| Crystal | Symmetry | Case | Theory | Remark | Result |
|---|---|---|---|---|---|
| Mo(110) with 5.4 Cl per nm² on its terrace | - | etch step *MoOCl2 + *Cl → MoOCl3(g) (the Mo is an adatom, and takes Cl from the terrace), 1.12 nm² cell | RPBE//r2SCAN+rVV10 | not checked against measurements; a structure isn't fully relaxed | ΔE to the adsorbed final state, prior to desorption 0.49 eV |
| anatase TiO2 | I41/amd | N on O's site next to interstitial H, charge 0, atom: N with 1 H at 1.03 Å, 3 Ti at 2.00 to 2.05 Å and 2 O at 2.53 Å, part of the defect | r2SCAN ΔSCF | such values missed their lab check | N 1s core-level shift with respect to N_O in the -1 charge state 0.74 eV; N 1s initial-state CLS vs. N_O (q = -1) 0.23 eV; final-state screening term in ΔEB(N 1s) relative to N_O(q = -1) 0.51 eV |
| gas-phase dissociative ionization e⁻ + B(OiPr)3 → B(OiPr)2 + OiPr⁺ (rearranged) + 2 e⁻ | - | - | ωB97M-V//ωB97X-D3(BJ) | not checked against measurements | thermochemical threshold Eth(0 K) 11.47 eV |
| pair of neutral Na and Mo atoms in vacuum | - | lowest electronic state found, positive if the Mo end is positive | scalar-relativistic r2SCAN | - | dipole moment μ at an interatomic distance of 1.8 Å -1.71 D; dipole moment μ at an interatomic distance of 2 Å -1.35 D; dipole moment μ at an interatomic distance of 2.2 Å -1.32 D; dipole moment μ at an interatomic distance of 2.4 Å -1.47 D; dipole moment μ at an interatomic distance of 2.6 Å -1.70 D |
| the reaction SiIOCH3* → SiOCH3* + I* on Si-terminated NbSi2(10-12) | - | - | RPBE//rev-vdW-DF2 | the surface itself rearranges; the top lies below the separated reactants or products | activation barrier relative to the adsorbed reactant -0.08 eV |
| amorphous In-Zn oxide (In:Zn = 1:5) | - | H atom (neighbours Zn at 1.66 Å (which has 3 O), Zn at 1.81 Å (3 O); nearest O at 2.73 and 2.86 Å) at an O vacancy holding one H (charge +1; as H on metal; the missing O was bonded to 4 Zn; nearest metals Zn at 2.0 Å, Zn at 2.1 Å, Zn at 2.2 Å, Zn at 2.6 Å and Zn at 3.6 Å) | LAK on r2SCAN geometries | such values missed their lab check, which had only other elements; a learned potential made the glass; includes a lasting rearrangement of the glass | ²H quadrupole coupling C_Q (eQV_zz/h) 0.057 MHz; electric-field-gradient (EFG) asymmetry η 0.43 |
| ClF3/α-cristobalite SiO2(101) with 4.9 Si–CH3 nm⁻² | - | coverage 0.61 per nm², reacted: split into FCl (unbound), CH3F (with CH3 from the surface, unbound) and F (on Si), 2 Cl-F bonds opened | HSE06-D3//r2SCAN+rVV10 | not checked against measurements; other products may be lower | ΔE_ads, reactive, from the gas phase (exothermic < 0) -5.03 eV |
| underdense amorphous InGaZnO4 of density 5.24 g/cm³ | - | H atom (neighbours Ga at 1.62 Å (which has 3 O), In at 2.31 Å (5 O); nearest O at 2.78 and 2.79 Å) at an O vacancy holding one H (charge -1; as H on metal; the missing O was bonded to 2 In and 1 Ga; nearest metals Ga at 1.8 Å, In at 2.2 Å, In at 2.5 Å, Ga at 3.2 Å and In at 3.5 Å) | DFT-r2SCAN | such values missed their lab check, which had only other elements; a learned potential made the glass; metals trap two of the electrons, and in HSE06 such forms are almost never as stable as charge +1; includes a lasting rearrangement of the glass | ²H quadrupole coupling C_Q (eQV_zz/h) 0.065 MHz; electric-field-gradient (EFG) asymmetry η 0.05 |